First-principles data

Ca3Au2Si2 (Imm2)
functional: r²SCAN
ρ_calc: 5.63 g/cc
signed distance to the hull of all other phases (positive above): 68 meV atom⁻¹
cohesive energy per atom: 3.88 eV/atom
total density of states (TDOS) at EF: 0.58 per eV per atom

CrB-type strontium monosilicide
functional: r²SCAN
ρ_calc: 3.47 g/cc
cohesive energy per atom: 3.78 eV/atom
total density of states (TDOS) at EF: 0.28 per eV per atom
experiment: density = 3.47 g/cm³ (CrB type (CaSi isotype), single crystal, X-ray density)

Fe2PdCuSb2 (P4mm)
functional: r²SCAN
ρ_calc: 8.80 g/cc
signed distance to the hull of all other phases (positive above): 121 meV atom⁻¹
cohesive energy per atom: 3.79 eV/atom
total density of states (TDOS) at EF: 0.44 per eV per atom

rhombohedral K2CaSb4O12 (#148)
functional: r²SCAN
ρ_calc: 4.85 g/cc
signed distance to the hull of all other phases (positive above): 7 meV atom⁻¹
cohesive energy per atom: 4.44 eV/atom

orthorhombic Rb2PtAs2 (#63)
functional: r²SCAN
ρ_calc: 5.54 g/cc
cohesive energy per atom: 3.20 eV/atom

rhombohedral Tl7Sm6GaSe14 (#148)
functional: r2SCAN+rVV10
ρ_calc: 7.17 g/cc
signed distance to the hull of all other phases (positive above): 47 meV atom⁻¹

trigonal Th2Sb2N (#164)
functional: r²SCAN
ρ_calc: 8.79 g/cc
cohesive energy per atom: 5.09 eV/atom
total density of states (TDOS) at EF: 0.473 per eV per atom

tetragonal KRh2B2H (#123)
functional: r²SCAN
ρ_calc: 4.92 g/cc
signed distance to the hull of all other phases (positive above): 53 meV atom⁻¹
cohesive energy per atom: 4.74 eV/atom
total density of states (TDOS) at EF: 0.09 per eV per atom